First-principles data

## 180° DW on (31-40) in wurtzite-type InN, IDB* with kinks 3.5 u.c. apart, migration step = shift of the existing kinks, +2% biaxial strain ⊥ c
r2SCAN+rVV10 results
remark: one structure has almost no gap
mean bond length of In (inside a domain): 2.176 Å
mean bond length of In (at the wall): 2.175 Å
mean bond length of In (at the moving wall's transition state): 2.182 Å